First-principles data

Formula & Case & Method & Remark & net spin magnetic moment in charge state +1 [μB] & Shortest bond length of the Ga atom, to O, charge state +1 [Å] & IAO atomic charge of Ga for the defect in charge state +1 [e] \\
\hline
substitutional Ga on the Si site near the interface of SiO2 on the polar faces of GaN & 1.3 Å into amorphous SiO2 from interface 2 (N face, (000-1), of GaN), site bonded to 1 N + 3 O & HSE06 & one site in one model & 0.00 & 1.747 & 1.11 \\